Task: estimate the r2SCAN+rVV10 result for m-ZrO<sub>2</sub> (P21/c) (film constrained in plane to the (101) net of the polar phase, biaxially strained by -2%, in its own energetically favored orientation) (remark: the monoclinic phase is strongly distorted).
Answer: mean Bader charge of Zr 2.69 e and mean Bader charge of O -1.35 e